We ran rev-vdW-DF2 on W17O47 (space group P2/m) (remark: its phonons are doubtful; open d shells are described poorly without a U) and found that its highest phonon wavenumber, LO-TO splitting not included is 992 cm^-1, its zero-point vibrational energy is 0.071 eV atom⁻¹ and its vibrational contribution to the molar entropy at 298 K, per mole of formula units is 1198 J/(mol K).

When the reaction SiOH* → OH* + Si* on Si-terminated tetragonal MoSi2(112) is calculated with rev-vdW-DF2 (remark: this method missed its lab check; the surface itself rearranges), the energy barrier for the surface reaction from the adsorbed initial state is 0.61 eV.